Calculated properties

Within PBEsol ΔSCF on r2SCAN+rVV10 geometries, a surface Ti atom (bonded to 5 N, and to O of the adsorbate; 0.2 Å above the adsorbate-free surface's top heavy atom) beside intact adsorbed acetone on bare TiN(100) (coverage 0.86 per nm²) (remark: its lab check passed, but had no case like this) is found to have a Ti 2p3/2 core-level shift with respect to the substrate line of 0.65 eV.

Within RPBE ΔSCF on r2SCAN+rVV10 geometries, a surface Ti atom (bonded to H and 8 Si; 0.1 Å below the adsorbate-free surface's top heavy atom) beside intact adsorbed acetone on bare C54-TiSi2(001) (coverage 0.64 per nm²) (remark: its lab check passed, but had no case like this; the thin slab distorts; the surface is metastable, as it has a lower form) is found to have a Ti 2p3/2 core-level shift with respect to the substrate line of 0.32 eV.